Computed values

compound; space group; system; functional; remark; result
CaV0.75Sc1.25O4; P21/c; random alloy; r2SCAN+U; -; average volume per atom 11.3 A^3/atom
(101) ErB2C2 surface; P4/mbm; outermost layer half a plane of Er, subsurface BC; DFT-r2SCAN; -; electron work function 2.95 eV
HfZrO4 (hafnium zirconium oxide); Pc; pair made of lanthanum substituting for hafnium and scandium substituting for hafnium, ordered arrangement of the alloy atoms; PBE0; -; E_bind for La_Hf^-1 + Sc_Hf^-1 → (La_Hf–Sc_Hf)^-2 (isolated defects minus complex) -0.09 eV
rutile GeO2; -; pair made of aluminum substituting for germanium and antimony substituting for germanium; DFT-HSE06; shallow levels aren't counted; stable charge state for all Fermi levels in the gap 0 e
alpha-CaF2; -; pair made of yttrium substituting for calcium and a fluorine interstitial; DFT-HSE06; -; "E_bind for Fermi energy at mid-gap (isolated defects minus complex) 0.61 eV; E_bind for neutral pair from neutral constituents (isolated defects minus complex) 7.52 eV"
Zr2PdSb3 (zirconium palladium antimonide); P-4m2; (001) surface, outermost layer Sb, subsurface Zr; DFT-r2SCAN; -; average surface stress (f_xx + f_yy)/2 (positive in tension) 0.6 N/m
(01-12) intermetallic MoAl5 surface; R-3c; outermost layer half a plane of Al, subsurface Al and Al; DFT-r2SCAN; -; surface energy σ 1.41 J/m^2
Sc2ZrN2 (scandium zirconium nitride); Immm; -; DFT-r2SCAN; -; calculated electronic band gap 0.00 eV
Bi3Ga5O12; Ia-3d; interstitial O; DFT-HSE06; further charges may be stable; "charge-state transition level (0/-2) referenced to the VBM 1.57 eV; charge-state transition level (0/-2) under the CBM 2.84 eV"
(20-1) Ba2BiSbO6 surface; C2/m; outermost layer half a plane of Bi, subsurface BaO2; DFT-r2SCAN; -; shift of the outer Bi atoms toward the vacuum, relative to the slab midplane -0.21 Å
SnS1.889Te0.111; P-3m1; random alloy; r2SCAN+rVV10; -; "mean first-shell distance R for Sn–S pairs 2.58 Å; mean first-shell distance R for Sn–Te pairs 2.85 Å"
Li4SeO5; C2/c; missing oxygen atom, 8f (0.18, 0.33, 0.66), growth conditions giving the lowest defect formation energy; r2SCAN with HSE06 band edges; further charges may be stable; formation energy with the Fermi level at midgap 1.82 eV
(100) K2MoOCl5 surface; Pnma; outermost layer half a plane of O2Cl2, subsurface Mo, 2 Cl, 2 K, Cl, 2 Cl, Cl, 2 K, 2 Cl, Mo and O2Cl2, from the bulk band edges; DFT-HSE06; -; ionization energy 7.42 eV
NbRuP (niobium ruthenium phosphide); Pnma; (100) surface, outermost layer Nb, subsurface Ru; DFT-r2SCAN; -; average surface stress (f_xx + f_yy)/2 (positive in tension) -0.4 N/m
monoclinic HfO2; P2_1/c; pair made of strontium substituting for hafnium and a missing oxygen atom; DFT-HSE06; -; "metastable charge-state transition level (+1/0) referenced to the VBM 0.47 eV; metastable charge-state transition level (+1/0) under the CBM 5.22 eV"
SrAu2O4 (strontium gold oxide); I4_1/a; strontium interstitial; r2SCAN with HSE06 band edges; further charges may be stable; "number of unpaired electrons in the +2 charge state 0.00; number of unpaired electrons in the +1 charge state 1; number of unpaired electrons in the 0 charge state 0.00"
Na3Ca3GaP4 (sodium calcium gallium phosphide); P6_3mc; (10-10) surface, outermost layer Ca, subsurface 2 Na, from the bulk band edges; DFT-HSE06; -; electron affinity 1.16 eV
corundum (Al2O3); -; pair made of carbon substituting for aluminum and a hydrogen interstitial defect; DFT-r2SCAN; C_Al–H_i(-2) has rearranged away from the named sites; charge-state transition level (0/-2) referenced to the VBM 4.81 eV
ZnRh2O4; Fd-3m; interstitial H; DFT-HSE06; -; "charge-state transition level (+1/0) referenced to the VBM 1.82 eV; charge-state transition level (+1/0) under the CBM 1.08 eV; charge-state transition level (0/-1) referenced to the VBM 2.53 eV; charge-state transition level (0/-1) under the CBM 0.37 eV"
(0001) Ni2Ge(BO3)2 surface; R-3; outermost layer half a plane of Ge, subsurface BO3, from the bulk band edges; r2SCAN+U+rVV10; -; electron affinity 2.69 eV
Mg3As2 (magnesium arsenide); Ia-3; copper substituting for magnesium; r2SCAN with HSE06 band edges; further charges may be stable; photoluminescence linewidth at 300 K for recombination of a conduction-band electron with the defect in charge state 0 0.26 eV
monazite-type BiPO4; P2_1/c; lithium interstitial defect, at the allowed chemical potentials that minimize its formation energy; r2SCAN with HSE06 band edges; further charges may be stable; "energy of formation for net charge +1 with the electron chemical potential at the VBM -2.42 eV; energy of formation for net charge 0 with the electron chemical potential at the VBM 2.19 eV"
SrIn2S4 (strontium indium sulfide); Fddd; nickel substituting for indium, 32h site at (0.09, 0, 0.95); DFT-HSE06; -; "charge-state transition level (+1/0) referenced to the VBM 0.07 eV; charge-state transition level (+1/0) under the CBM 3.15 eV; charge-state transition level (0/-1) referenced to the VBM 0.91 eV; charge-state transition level (0/-1) under the CBM 2.31 eV"
MgZn2O3; Imm2; (100) surface, ending in MgZn2O3 over MgZn2O3; DFT-r2SCAN; -; average surface stress (f_xx + f_yy)/2 (positive in tension) -0.8 N/m
Sr3Al2O6 (strontium aluminum oxide); I4/mmm; (105) surface, outermost layer O, subsurface O, from the bulk band edges; DFT-r2SCAN; -; ionization energy 4.66 eV
cubic Y2O3; -; pair made of hafnium substituting for yttrium and nitrogen substituting for oxygen; DFT-HSE06; shallow levels aren't counted; lowest stable q -1 e
(001) intermetallic PtBi2 surface; Pbca; outermost layer Bi, subsurface Pt; r2SCAN+rVV10; -; surface energy σ 0.87 J/m^2
SrSeO3; Pnma; (011) surface, ending in O over Sr; DFT-r2SCAN; -; surface energy σ 0.35 J/m^2
zinc-blende SiGe; -; pair made of phosphorus substituting for silicon and a missing germanium atom, ordered arrangement of the alloy atoms; DFT-r2SCAN; "P_Si–v_Ge(0) can rearrange into a lower defect; P_Si(+1) can rearrange into a lower defect; v_Ge(-1) can rearrange into a lower defect"; E_bind for P_Si^+1 + V_Ge^-1 → (P_Si–V_Ge)^0 (isolated defects minus complex) 1.17 eV
Sr3ZnPtO6 (strontium zinc platinum oxide); R-3c; missing strontium atom; DFT-HSE06; further charges may be stable; "charge-state transition level (-1/-2) referenced to the VBM 0.74 eV; charge-state transition level (-1/-2) under the CBM 3.65 eV"
(101) intermetallic LaPt2In7 surface; I4/mmm; outermost layer half a plane of In, subsurface In and In; DFT-r2SCAN; -; average surface stress (f_xx + f_yy)/2 (positive in tension) 0.8 N/m
InO (indium oxide); I4/mmm; -; DFT-r2SCAN; -; "E_hull 0.0 meV/atom; cohesive energy E_c 4.17 eV per atom; density ρ 5.97 g/cc"